Formula	Case	Method	Remark	Result
amorphous In-Ga-Zn-O (In:Ga:Zn = 1:3:2)	O atom (bonded to 2 Ga and 1 Zn; 3.49 Å from the defect) at interstitial H (charge +1; as a hydroxyl; nearest metals Ga at 2.4 Å, Zn at 2.6 Å, Ga at 2.7 Å, Ga at 2.9 Å and Zn at 3.0 Å)	r²SCAN	not checked against measurements; a learned potential made the glass; without the cell's charged background, about 0.2 eV higher per unit of positive charge; with the core hole its sign may differ	initial-state O 1s binding-energy shift (relative to its element's mean in the defect-free film) 0.27 eV; initial-state O 1s binding-energy shift (relative to the same atom without the defect) 0.07 eV
non-crystalline Ga-Zn oxide of metal composition Ga:Zn = 5:1	O atom (of a hydroxyl; neighbours Ga at 1.89 Å (which has 4 O), Ga at 1.92 Å (4 O); H at 0.972 Å; 0.97 Å from the defect) at interstitial H (charge +1; as a hydroxyl; nearest metals Ga at 2.4 Å, Ga at 2.5 Å, Ga at 2.9 Å, Ga at 3.1 Å and Zn at 3.3 Å)	r²SCAN	not checked against measurements; a learned potential made the glass; without the cell's charged background, about 0.2 eV higher per unit of positive charge; with the core hole its sign may differ	initial-state O 1s binding-energy shift (relative to its element's mean in the defect-free film) 1.31 eV; initial-state O 1s binding-energy shift (relative to the same atom without the defect) 1.33 eV
amorphous In-Ga-Zn-O (In:Ga:Zn = 1:1:2)	O vacancy holding two H (charge 0)	r²SCAN	not checked against measurements; a learned potential made the glass; with the core hole its sign may differ; some sites include a lasting rearrangement of the glass	initial-state O 1s binding-energy shift (averaged over the O within 4 Å of the defect, relative to the same atoms without it, mean over 8 sites) 0.03 eV; initial-state O 1s binding-energy shift (averaged over the O within 4 Å of the defect, relative to the same atoms without it, lowest of 8 sites) -0.06 eV; initial-state O 1s binding-energy shift (averaged over the O within 4 Å of the defect, relative to the same atoms without it, highest of 8 sites) 0.10 eV; scatter (1σ) of the initial-state O 1s binding-energy shift (among 8 sites, each averaged over the O within 4 Å of the defect, relative to the same atoms without it) 0.05 eV
amorphous In-Ga-Zn-O (In:Ga:Zn = 2:1:2)	O atom (bonded to 2 In, 1 Ga and 1 Zn; 3.11 Å from the defect) at an O vacancy holding one H (charge +1; as H on metal; the missing O was bonded to 2 In and 1 Zn; nearest metals In at 2.0 Å, Zn at 2.1 Å, In at 2.1 Å, Zn at 2.9 Å and Ga at 3.6 Å)	r²SCAN	not checked against measurements; a learned potential made the glass; without the cell's charged background, about 0.2 eV higher per unit of positive charge; with the core hole its sign may differ	initial-state O 1s binding-energy shift (relative to its element's mean in the defect-free film) -0.32 eV; initial-state O 1s binding-energy shift (relative to the same atom without the defect) 0.15 eV
amorphous In-Ga-Zn oxide (In:Ga:Zn = 2:1:3)	O atom (bonded to 2 In, 1 Ga and 1 Zn; to 1 In, 1 Ga and 1 Zn without the defect; 2.48 Å from the defect) at interstitial H (charge -1; as H on metal; nearest metals In at 1.8 Å, Zn at 2.4 Å, Zn at 2.5 Å, In at 2.8 Å and Zn at 3.0 Å)	r²SCAN	not checked against measurements; a learned potential made the glass; usually not the lowest form at this charge; without the cell's charged background, about 0.2 eV higher per unit of positive charge; with the core hole its sign may differ	initial-state O 1s binding-energy shift (relative to its element's mean in the defect-free film) 0.33 eV; initial-state O 1s binding-energy shift (relative to the same atom without the defect) 0.22 eV
amorphous In-Ga-Zn-O (In:Ga:Zn = 1:4:1)	O atom (bonded to 2 Ga and 1 Zn; 2.85 Å from the defect) at interstitial H (charge +1; as a hydroxyl; nearest metals Ga at 2.4 Å, Ga at 2.4 Å, Ga at 2.8 Å, Zn at 2.9 Å and Ga at 3.0 Å)	r²SCAN	not checked against measurements; a learned potential made the glass; without the cell's charged background, about 0.2 eV higher per unit of positive charge; with the core hole its sign may differ	initial-state O 1s binding-energy shift (relative to its element's mean in the defect-free film) -0.37 eV; initial-state O 1s binding-energy shift (relative to the same atom without the defect) -0.05 eV
am-InGaZnO4	O atom (bonded to 2 In and 1 Ga; to 2 In and 2 Ga without the defect; 3.11 Å from the defect) at an O vacancy holding one H (charge -1; as H on metal; the missing O was bonded to 1 Ga and 3 Zn; nearest metals Zn at 1.6 Å, Zn at 1.8 Å, Ga at 1.9 Å, Zn at 2.0 Å and In at 3.4 Å)	r²SCAN	not checked against measurements; a learned potential made the glass; metals trap two of the electrons, and in HSE06 such forms are almost never as stable as charge +1; without the cell's charged background, about 0.2 eV higher per unit of positive charge; with the core hole its sign may differ	initial-state O 1s binding-energy shift (relative to its element's mean in the defect-free film) -0.39 eV; initial-state O 1s binding-energy shift (relative to the same atom without the defect) -0.30 eV
amorphous In-Zn oxide (In:Zn = 2:1)	O atom (neighbours In at 2.01 Å (which has 5 O), In at 2.08 Å (5 O), In at 2.13 Å (6 O); 3.47 Å from the defect) at an O vacancy holding one H (charge +1; as H on metal; the missing O was bonded to 2 In and 1 Zn; nearest metals Zn at 1.8 Å, In at 2.1 Å, In at 2.6 Å, In at 3.7 Å and Zn at 3.8 Å)	r²SCAN	not checked against measurements; a learned potential made the glass; includes a lasting rearrangement of the glass; without the cell's charged background, about 0.2 eV higher per unit of positive charge; with the core hole its sign may differ	initial-state O 1s binding-energy shift (relative to its element's mean in the defect-free film) -0.09 eV; initial-state O 1s binding-energy shift (relative to the same atom without the defect) -0.57 eV
amorphous In-Ga-Zn oxide (In:Ga:Zn = 1:3:6)	O atom (bonded to 2 In and 2 Zn; 2.81 Å from the defect) at an O vacancy holding one H (charge +1; as H on metal; the missing O was bonded to 3 In and 1 Zn; nearest metals In at 2.2 Å, In at 2.5 Å, Zn at 2.5 Å, In at 2.5 Å and In at 3.0 Å)	r²SCAN	not checked against measurements; a learned potential made the glass; without the cell's charged background, about 0.2 eV higher per unit of positive charge; with the core hole its sign may differ	initial-state O 1s binding-energy shift (relative to its element's mean in the defect-free film) -0.30 eV; initial-state O 1s binding-energy shift (relative to the same atom without the defect) 0.23 eV
amorphous Ga2O3	O atom (bonded to 3 Ga; 3.39 Å from the defect) at interstitial H (charge -1; as a hydroxyl; nearest metals Ga at 2.4 Å, Ga at 2.6 Å, Ga at 2.8 Å, Ga at 2.8 Å and Ga at 2.9 Å)	r²SCAN	not checked against measurements; a learned potential made the glass; metals trap two of the electrons; without the cell's charged background, about 0.2 eV higher per unit of positive charge; with the core hole its sign may differ	initial-state O 1s binding-energy shift (relative to its element's mean in the defect-free film) 0.02 eV; initial-state O 1s binding-energy shift (relative to the same atom without the defect) -0.01 eV
amorphous In-Ga-Zn-O (In:Ga:Zn = 2:3:1)	O atom (bonded to 3 Ga; to 3 Ga and 1 Zn without the defect; 3.39 Å from the defect) at interstitial H (charge -1; as a hydroxyl; nearest metals In at 2.6 Å, Ga at 2.6 Å, In at 2.7 Å, Ga at 2.8 Å and In at 2.8 Å)	r²SCAN	not checked against measurements; a learned potential made the glass; metals trap two of the electrons, and in HSE06 such forms are almost never as stable as charge +1; includes a lasting rearrangement of the glass; without the cell's charged background, about 0.2 eV higher per unit of positive charge; with the core hole its sign may differ	initial-state O 1s binding-energy shift (relative to its element's mean in the defect-free film) 0.36 eV; initial-state O 1s binding-energy shift (relative to the same atom without the defect) 0.05 eV
amorphous In-Ga oxide (In:Ga = 1:1)	O atom (bonded to 3 In and 1 Ga; 3.79 Å from the defect) at interstitial H (charge +1; as a hydroxyl; nearest metals In at 2.5 Å, In at 2.6 Å, In at 2.7 Å, Ga at 2.8 Å and Ga at 2.8 Å)	r²SCAN	not checked against measurements; a learned potential made the glass; includes a lasting rearrangement of the glass; without the cell's charged background, about 0.2 eV higher per unit of positive charge; with the core hole its sign may differ	initial-state O 1s binding-energy shift (relative to its element's mean in the defect-free film) 0.38 eV; initial-state O 1s binding-energy shift (relative to the same atom without the defect) 0.02 eV